First-principles data

Task: estimate the PBEsol result for Al1 Pt1 Ta1 [F-43m, #216] (uniaxially strained by -2.4% along [110]).
Answer: energy relative to the unstrained cell 7.509 meV/atom and uniaxial stress, positive in tension -5.312 GPa

Task: estimate the HSEsol result for Hf3 Ni2 Ta1 [Fmm2, #42].
Answer: volume 16.7 Å³/atom

Task: estimate the PBEsol result for monoclinic NiP2 [C2/c].
Answer: lowest optical phonon at the zone centre (negative if imaginary) 98.01 cm⁻¹, mean lattice thermal conductivity at 300 K 27.64 W/(m K) and mean lattice thermal conductivity at 300 K with a single isotope of each element 28.37 W/(m K)

Q: What does SCAN give for As1 Cs1 Na2 [Fm-3m, #225]?
A: The electron effective mass is 0.12 m_e.

Q: What does PBEsol+DMFT give for Ta2WRu [Fm-3m]?
A: The largest lasting moment of a d shell in the paramagnet is 0.077 μB, the largest instantaneous moment of a d shell is 1.506 μB and the mass enhancement of the quasiparticles is 1.035.

Task: estimate the HSE06 result for Cu1 Nb3 Ru4 [I4/mmm, #139].
Answer: volume 14.9 Å³/atom

Task: estimate the LDA (VWN) result for Ge1 Si1 Ti6 [P-6m2, #187].
Answer: density of states within about 0.2 eV of the Fermi level 0.888 states/eV per atom

Q: What does GW (G0W0 from r2SCAN) give for Ge3Si5 [I-42m]?
A: The calculated band gap is 1.05 eV.

Q: What does AM05 give for lonsdaleite germanium?
A: The lowest optical phonon at the zone centre (negative if imaginary) is 50.48 cm⁻¹.

Q: What does r²SCAN give for Hg1 Sr1 [Pm-3m, #221]?
A: The calculated band gap is 0.00 eV.

Task: estimate the SOGGA result for Ba2SrMgZn2Se6 [C2/m].
Answer: hole mass (harmonic mean over directions) 0.492 m_e

Task: estimate the PET-OMat-S+D3(BJ) (machine-learned potential) result for InGa7Sb8 [R3m].
Answer: volume 29.6 Å³/atom